DFT (r2SCAN) run on LuPd2Ag [P4/mmm] finished: computed band gap = 0.00 eV
DFT (LDA) run on Na2ZnSiTe4 [No. 82] finished: cell volume per atom = 30.4 Å3/atom
DFT (r2SCAN) run on Sc6SbAs3Se2 [No. 5] finished: N(E) within ~0.4 eV of E_F = 0.359 states/eV per atom
SevenNet-l3i5 (machine-learned potential) run on TiNiCuAl [No. 216], 8 GPa finished: cell volume per atom = 12.4 Å3/atom